formula	system	method	remark	energy of the final state relative to the neutral dangling bond alone and NH3 in the gas [eV]
unsaturated Ga bond with As_2O back-bonds near the interface of Al2O3 on cation-terminated In0.5Ga0.5As(001)	0.5 Å into the In0.5Ga0.5As from interface 1, the upper cation-terminated (001) face of In0.5Ga0.5As against Al2O3, total charge 0, reaction: among the atoms of Ga• + NH3, a step that breaks N-H and forms Ga-H and Al-O	HISS	one path at one site in one model; an end point may not be fully relaxed; the path dips below its end; the products have a lower arrangement; not checked against measurements	1.17